Simulation summary

Task: estimate the rVV10 result for tetragonal Nb2SiGeSe2 (P-4m2, no. 115) (remark: doubtful: the reference from which the result counts may be unsound).
Answer: ΔE_mix vs. P4/nmm NbSiSe and P4/nmm NbGeSe 5.085 meV/atom